{"formula": "Mg2CdSnO4", "sg": "Pm", "xc": "SevenNet-0+D3(BJ) (machine-learned potential)", "average volume per atom [Å3/atom]": 12.7}
{"formula": "CdSiAs2", "sg": "P3m1", "case": "pressurized to 2 GPa", "xc": "DFT-PBE", "DOS near E_F (about ±0.2 eV) [states/eV per atom]": 0.355, "average band velocity magnitude at E_F [10⁵ m/s]": 4.243}
{"formula": "Ba2SrTi3O9", "sg": "Cmmm", "case": "+3% equibiaxial strain in (001)", "xc": "DFT-PBEsol", "remark": "doubtful", "orientationally averaged effective hole mass (harmonic average) [m0]": 1.183}
{"formula": "MoAlB3", "sg": "Cm", "xc": "DFT-PBE", "DOS near E_F (about ±0.2 eV) [states/eV per atom]": 0.070}